compound & space group & theory & result & experimental value \\
\hline
BaSr2CaSb2O & I4mm & r²SCAN+rVV10 shifted to the HSE06 gap & long-wavelength refractive index 2.75; high-frequency dielectric constant 7.54; refractive index at 589 nm 3.20; long-wavelength refractive-index anisotropy 0.052; birefringence at a wavelength of 589 nm 0.016; optical absorption edge at 1 μm⁻¹ (direct transitions only) 1.50 eV & - \\
RbPuSn$_2$F$_8$ & P2/m & r²SCAN+rVV10 shifted to the HSE06 gap & long-wavelength refractive index 1.66; high-frequency dielectric constant 2.74; refractive index at 589 nm 1.68; long-wavelength refractive-index anisotropy 0.066; birefringence at a wavelength of 589 nm 0.077; Abbe number 43 & - \\
Cm2(CN2)NCl & Cmmm & r²SCAN shifted to the HSE06 gap & long-wavelength refractive index 2.29; high-frequency dielectric constant 5.24; refractive index at 589 nm 2.39; long-wavelength refractive-index anisotropy 0.121; birefringence at a wavelength of 589 nm 0.123; optical absorption edge at 1 μm⁻¹ (direct transitions only) 3.32 eV & - \\
Al2SnSe4 & I4/m & r²SCAN+rVV10 shifted to the HSE06 gap & long-wavelength refractive index 2.77; high-frequency dielectric constant 7.70; refractive index at 589 nm 2.89; long-wavelength refractive-index anisotropy 0.278; birefringence at a wavelength of 589 nm 0.046; optical absorption edge at 1 μm⁻¹ (direct transitions only) 1.52 eV & - \\
Gd$_4$GeO$_8$ & Pnma & r²SCAN shifted to the HSE06 gap & long-wavelength refractive index 1.95; high-frequency dielectric constant 3.82; refractive index at 589 nm 1.99; long-wavelength refractive-index anisotropy 0.043; birefringence at a wavelength of 589 nm 0.047; Abbe number 44 & Gd4GeO8 (phase not stated): refractive index 1.975 \\
Sr$_2$ScTaO$_6$ & P2$_1$/c & r²SCAN shifted to the HSE06 gap & long-wavelength refractive index 2.00; high-frequency dielectric constant 4.00; refractive index at 589 nm 2.04; long-wavelength refractive-index anisotropy 0.009; birefringence at a wavelength of 589 nm 0.010; Abbe number 36 & - \\
BaHfTe$_3$ & Pnma & r²SCAN shifted to the HSE06 gap + SOC & long-wavelength refractive index 4.13; high-frequency dielectric constant 17.1; refractive index at 589 nm 3.63; long-wavelength refractive-index anisotropy 1.668; birefringence at a wavelength of 589 nm 0.352; optical absorption edge at 1 μm⁻¹ (direct transitions only) 0.29 eV & - \\
BiNiPaO$_6$ & P312 & r²SCAN+U shifted to the HSE06 gap & long-wavelength refractive index 2.20; high-frequency dielectric constant 4.85; refractive index at 589 nm 2.29; long-wavelength refractive-index anisotropy 0.035; birefringence at a wavelength of 589 nm 0.040; Abbe number 19 & - \\
Ca$_5$(PO$_4$)$_3$Cl & P6$_3$/m & r²SCAN shifted to the HSE06 gap & long-wavelength refractive index 1.69; high-frequency dielectric constant 2.85; refractive index at 589 nm 1.70; long-wavelength refractive-index anisotropy 0.010; birefringence at a wavelength of 589 nm 0.010; Abbe number 68 & refractive index 1.665 (chlorapatite, hexagonal, at 589 nm, along c); Ca5(PO4)3Cl (chlorapatite): size of the birefringence 0.0009 (at 589 nm, synthetic) \\
TlPuI4 & C2/m & r²SCAN+rVV10 shifted to the HSE06 gap & long-wavelength refractive index 2.08; high-frequency dielectric constant 4.33; refractive index at 589 nm 2.17; long-wavelength refractive-index anisotropy 0.097; birefringence at a wavelength of 589 nm 0.114; optical absorption edge at 1 μm⁻¹ (direct transitions only) 2.53 eV & - \\
Mn$_2$ScO$_4$ & Imma & r²SCAN+U shifted to the HSE06 gap & long-wavelength refractive index 2.13; high-frequency dielectric constant 4.53; refractive index at 589 nm 2.33; long-wavelength refractive-index anisotropy 0.176; birefringence at a wavelength of 589 nm 0.122; optical absorption edge at 1 μm⁻¹ (direct transitions only) 2.36 eV & - \\
GaVO$_3$ & Pnma & r²SCAN+U shifted to the HSE06 gap & long-wavelength refractive index 2.19; high-frequency dielectric constant 4.78; refractive index at 589 nm 2.30; long-wavelength refractive-index anisotropy 0.274; birefringence at a wavelength of 589 nm 0.371; Abbe number 8.9 & - \\
WAlInO6 & P-31c & r²SCAN shifted to the HSE06 gap & long-wavelength refractive index 2.13; high-frequency dielectric constant 4.54; refractive index at 589 nm 2.20; long-wavelength refractive-index anisotropy 0.069; birefringence at a wavelength of 589 nm 0.069; Abbe number 23 & - \\
FrTaBr$_6$ & C2/c & r²SCAN+rVV10 shifted to the HSE06 gap & long-wavelength refractive index 2.13; high-frequency dielectric constant 4.53; refractive index at 589 nm 2.29; long-wavelength refractive-index anisotropy 0.028; birefringence at a wavelength of 589 nm 0.052; Abbe number 7.3 & - \\
Tl$_2$SrBe$_2$F$_8$ & C2 & r²SCAN shifted to the HSE06 gap + SOC & long-wavelength refractive index 1.69; high-frequency dielectric constant 2.85; refractive index at 589 nm 1.72; long-wavelength refractive-index anisotropy 0.031; birefringence at a wavelength of 589 nm 0.039; Abbe number 33 & - \\
CrVO3 & P-1 & r²SCAN+U shifted to the HSE06 gap & long-wavelength refractive index 2.33; high-frequency dielectric constant 5.41; refractive index at 589 nm 2.46; long-wavelength refractive-index anisotropy 0.056; birefringence at a wavelength of 589 nm 0.100; optical absorption edge at 1 μm⁻¹ (direct transitions only) 2.63 eV & - \\